Calculated properties

DFT (PBEsol) predicts that a (112̄0)-oriented surface of FrCrSe₂ (#166) (3.9 Å film) has a maximum atom-resolved spin moment of 2.878 Bohr magnetons.

mTASK gives a neutral gallium vacancy (site 1 of 8) in ordered GaSe₀.₃₇₅S₀.₆₂₅ (#1) (32-atom cell) a maximum atom-resolved spin moment of 0.105 Bohr magnetons.

HISS predicts that the (11-20) surface of corundum-type V2O3 (R-3c) (9.5 Å film) has a maximum atom-resolved spin moment of 1.693 Bohr magnetons.

HSE06 hybrid DFT gives Ba₅V₅O₁₄ (#164) (remark: doubtful) a maximum atom-resolved spin moment of 2.243 Bohr magnetons.